Formula  Space group  Method  Total magnetic moment per atom [μ_B/atom]
Na2Ti2Bi2O  I4/mmm  r²SCAN  0.0